Computed values

r²SCAN gives monoclinic Sr$_{2}$Ga$_{3}$Si$_{4}$ (space group C2/m, No. 12) a formation energy of -0.33 eV per atom. r²SCAN predicts that monoclinic Ti$_{4}$CN (space group P2$_{1}$/c, No. 14) has a magnetic moment of 0.00 μB per atom. r²SCAN gives a (100)-oriented monoclinic SnNbO$_{3}$F surface (space group P2$_{1}$/c, No. 14) a surface energy of 0.12 J/m². r²SCAN+rVV10 predicts that rhombohedral Mg$_{5}$P$_{2}$Te$_{2}$ (space group R-3m, No. 166) has a formation energy of -0.88 eV per atom. r²SCAN+rVV10 predicts that tetragonal PtSnO$_{4}$ (space group I4$_{1}$md, No. 109) (ISPIN = 1) has a volume of 11.4 Å³ per atom. r²SCAN predicts that a (001)-oriented tetragonal B$_{2}$AsP surface (space group I-42d, No. 122) has a surface energy of 2.02 J/m². PBEsol+DMFT at 600 K with a fixed double counting, paramagnetic predicts that Ti3V2Fe10Sn2Ge2Sb (space group I4/mmm) (double counting: fixed, bands: pbesol, kelvin: 600) has a paramagnet's gap by DMFT of 0.0 eV, a mass enhancement by DMFT of 2.07, an electronic heat capacity coefficient γ by DMFT, per formula unit of 157.5 mJ/(mol K²), a paramagnet's largest lasting local moment along one axis by DMFT of 0.69 μB and a largest instantaneous local moment along one axis by DMFT of 1.80 μB. r²SCAN predicts that a (100)-oriented cubic FrK$_{2}$As surface (space group Fm-3m, No. 225) (remark: perhaps lowered by a distortion) has a surface energy of 0.19 J/m². r²SCAN gives rhombohedral SrMnF$_{6}$ (space group R-3, No. 148) a density of 4.37 g/cm³, an energy above competing phases of -138 meV/atom and a cohesive energy of 4.62 eV/atom. When SrMnF6 (BaGeF6 type, R-3m) is measured, the density is 4.43 g/cm³ (powder, X-ray density). r²SCAN gives monoclinic Ga$_{2}$WN$_{4}$ (space group Cc, No. 9) a density of 6.48 g/cm³, an energy above competing phases of 183 meV/atom and a cohesive energy of 5.08 eV/atom. r²SCAN predicts that rhombohedral NaBO$_{2}$ (sodium metaborate) (space group R-3c, No. 167) has a bulk modulus of 54 GPa. r²SCAN predicts that tetragonal Cu$_{2}$NbO$_{4}$F (space group P4/nmm, No. 129) has a largest atomic moment of 0.56 μB, a magnetisation of 0.00 T and a lead of parallel spins over the best other order of -85 meV per magnetic atom. r²SCAN+U predicts that rhombohedral Sc$_{2}$GaTiO$_{6}$ (space group R-3, No. 148) has a formation energy of -3.25 eV per atom. diffusion Monte Carlo on cohesion (with LDA's fixed nodes) gives Be3P2 (space group P63/mmc) a cohesive energy by diffusion Monte Carlo of 3.59 eV per atom. HSE06 predicts that monoclinic K$_{3}$LiSiO$_{4}$ (space group P2$_{1}$/c, No. 14) has a calculated least direct gap of 5.53 eV. r²SCAN predicts that hexagonal Ti$_{3}$C (space group P6$_{3}$/mmc, No. 194) has a formation energy of -0.51 eV per atom. r²SCAN gives cubic TmFePd$_{6}$ (space group Fm-3m, No. 225) a volume of 15.5 Å³ per atom. r²SCAN predicts that monoclinic AuAlWO$_{6}$ (space group P2$_{1}$/m, No. 11) has a density of 7.28 g/cm³, an energy above competing phases of 63 meV/atom and a cohesive energy of 5.48 eV/atom. r²SCAN predicts that a (111)-oriented orthorhombic chromium monoboride surface has a work function of 5.04 eV. When CrB (Cmcm) is measured, the work function is 3.02 eV (extrapolated to 0 K from linear high-temperature dependence). r²SCAN+rVV10 gives AlNbIrTe5 (space group C2/m) a density of 6.98 g/cm³, an energy above competing phases of 178 meV/atom, a cohesive energy of 4.16 eV/atom and a states at Fermi level of 0.15 per eV per atom. r²SCAN gives tetragonal Sc$_{2}$Re (space group I4/mcm, No. 140) (remark: the magnetic order is undecided) a largest atomic moment of 0.07 μB, a magnetisation of 0.06 T, a size of the spin polarisation at Fermi level of 4 % and a lead of parallel spins over the best other order of 1 meV per magnetic atom. r²SCAN predicts that orthorhombic ZrGe$_{3}$ (space group Pmma, No. 51) has a formation energy of -0.44 eV per atom. r²SCAN predicts that Zr3PtB3 (space group Cmmm) has a calculated band gap of 0.00 eV. r²SCAN gives MgFe2ScN3 (space group Cm) a volume of 11.2 Å³ per atom.